Ag3NbTe3S (space group R3m)
functional: GGA-PBEsol
vt (polycrystal): 1.527 km s⁻¹
Debye temperature from elastic constants: 163.9 K